First-principles data

At the GGA-PBEsol level, Ti8Ru5Ir [P1] shows an energy relative to the composition-weighted average of Ti₄Ir₃ and Ti₄Ru₃ in their R3̄ forms of -21.53 meV per atom.